Calculations on the third transition state in the aqueous cleavage of the Ti-N bond of TiF3-NHTi(OH)3 (a cluster model of the oxidised surface of a nitride of Ti) by HF with H3O⁺ (3 further explicit waters, etchant at 1 mol/L, its parts already together, a path on which the metal first binds the new group; at this point: Ti-N breaks and H transfer) with ωB97M-V/SMD//B3LYP-D4 yield a WBI of the Ti–N bond to the leaving group of 0.09, a q_IAO(central Ti) of 1.66 e and an IAO atomic charge on the departing N atom of -0.82 e. Calculations on the first transition state in the aqueous cleavage of the Ti-N bond of Ti(OH)3-NH2 (a cluster model of the oxidised surface of a nitride of Ti) by HO2⁻ (keeping its O-O bond) (3 further explicit waters, etchant at 1 mol/L, a path on which the metal first binds the new group; at this point: Ti-O forms and 2 H transfers) with ωB97M-V/SMD//B3LYP-D4 yield a WBI of the Ti–N bond to the leaving group of 0.33, a q_IAO(central Ti) of 1.36 e, an IAO atomic charge on the departing N atom of -0.79 e and a forming-bond Ti–O Wiberg index of 0.15. With ωB97M-V/SMD//B3LYP-D4, we obtain for the third transition state in the aqueous cleavage of the Ti-N bond of Ti(OH)3-NH2 (a cluster model of the oxidised surface of a nitride of Ti) by H2O2 (keeping its O-O bond) (3 further explicit waters, etchant at 1 mol/L, a path on which the metal first binds the new group; at this point: H transfer) a WBI of the Ti–N bond to the leaving group of 0.34, a q_IAO(central Ti) of 1.49 e and an IAO atomic charge on the departing N atom of -0.77 e.